{"compound": "Mo3Ni", "space_group": "Pm-3n", "method": "r²SCAN+rVV10", "V/N [A^3/atom]": 14.3}
{"compound": "SrZn2Pd3", "space_group": "P6/mmm", "method": "DFT-PBEsol", "C33 [GPa]": 209.2, "C44 [GPa]": 51.11, "largest normal-mode wavenumber at the simulation cell's Brillouin-zone center [1/cm]": 254.8, "ν_VRH": 0.291, "vL (polycrystal) [km/s]": 4.627, "vt (polycrystal) [km/s]": 2.511}